Computed values

| compound | space group | system | method | remark | result |
|---|---|---|---|---|---|
| MgOSc3 | Pm-3m | [110], [001] shear strain component = +3% | hybrid DFT (HSE06) | - | lowest zone-centre optic mode frequency (negative when imaginary) 210.9 cm^-1 |
| BaRhZn2 | R3m | - | hybrid DFT (HSE06) | doubtful: it includes the strain energy of another functional's geometry | E_f -0.40 eV atom⁻¹ |
| SnTiW2 | Ama2 | - | DFT (r2SCAN) | - | E_f 0.02 eV atom⁻¹ |
| Sn2SSe3 | P-3m1 | - | PET-MAD-S 1.6 (machine-learned potential) | doubtful: it includes the strain energy of another functional's geometry | E_f -0.43 eV atom⁻¹ |
| AuCu2Pt2 | C2/m | - | PET-OMat-S (machine-learned potential) | - | bulk elastic modulus 175 GPa |
| Mg3BiI3 | Pm | - | PET-OMat-S (machine-learned potential) | - | average volume per atom 42.4 Å³/atom |
| Al3Ru | C2/c | - | hybrid DFT (HSE06) | - | average volume per atom 15.0 Å³/atom |
| CaCl6GeNa2 | R3 | - | DD-PBE0 | - | calculated band-gap energy 6.28 eV |